Calculated properties

InAs in F-43m, in biaxial tension in (110), equal strains in the plane, free along its normal; GGA-PBEsol; mean in-plane true stress σ∥ (biaxial ε = 0.8%) 0.84 GPa; mean in-plane true stress σ∥ (biaxial ε = 2%) 2.06 GPa; mean in-plane true stress σ∥ (biaxial ε = 4%) 3.95 GPa; mean in-plane true stress σ∥ (biaxial ε = 6%) 5.55 GPa; mean in-plane true stress σ∥ (biaxial ε = 8%) 6.84 GPa; mean in-plane true stress σ∥ (biaxial ε = 10%) 7.88 GPa
Ru in Fm-3m, under equibiaxial tensile strain in the (111) plane, relaxed along the normal; GGA-PBEsol (remark: past the first instability in r2SCAN); mean in-plane true stress σ∥ (biaxial ε = 15%) 45.3 GPa; mean in-plane true stress σ∥ (biaxial ε = 16%) 43.9 GPa
NbAl3 in I4/mmm, D0₂₂, isotropic in-plane tension of (110), free to relax along the normal; GGA-PBEsol (remark: past the first instability in r2SCAN); mean in-plane true stress σ∥ (biaxial ε = 14%) 23.6 GPa; mean in-plane true stress σ∥ (biaxial ε = 16%) 24.2 GPa; mean in-plane true stress σ∥ (biaxial ε = 18%) 24.5 GPa; mean in-plane true stress σ∥ (biaxial ε = 20%) 24.5 GPa; mean in-plane true stress σ∥ (biaxial ε = 22%) 24.2 GPa; mean in-plane true stress σ∥ (biaxial ε = 24%) 23.8 GPa
Al3Sc in Pm-3m, Cu3Au-type structure, (110) biaxial tension, in-plane strains equal, out-of-plane direction relaxed; RPBE (remark: past the first instability in r2SCAN); mean in-plane true stress σ∥ (biaxial ε = 14%) 13.0 GPa; mean in-plane true stress σ∥ (biaxial ε = 16%) 13.5 GPa; mean in-plane true stress σ∥ (biaxial ε = 18%) 13.7 GPa; mean in-plane true stress σ∥ (biaxial ε = 20%) 13.7 GPa; mean in-plane true stress σ∥ (biaxial ε = 22%) 13.6 GPa; mean in-plane true stress σ∥ (biaxial ε = 24%) 13.5 GPa